Calculated properties

- bare TiN(100) versus amorphous SiO2 with 4.1 OH per nm², initial uptake of tricarbonyl(trimethylenemethane)ruthenium after the inhibitor (tert-butyl)(dimethylamino)dimethylsilane (100 Pa; a full layer wherever it stays), precursor at 10 Pa: transition-state theory on rev-vdW-DF2//r2SCAN+rVV10 (no better than guessing on published processes) (remark: this method missed its lab check on sticking probabilities; first steps on ideal surfaces, not a film's selectivity; one patch of a glass that a learned potential made; the limits are for a further step that takes 1 s or no time; the reference surface relaxed to a lower form; the slab has a lower form; this approach missed its lab check on selectivity; uptake on SiO2 is rough) lower limit of lg(r_TiN(100)/r_SiO2) at 150 °C 13.9, lower limit of lg(r_TiN(100)/r_SiO2) at 250 °C 8.9, upper limit of log10 of the uptake rate on TiN(100) over that on SiO2 at 150 °C 24.4, upper limit of log10 of the uptake rate on TiN(100) over that on SiO2 at 250 °C 20.4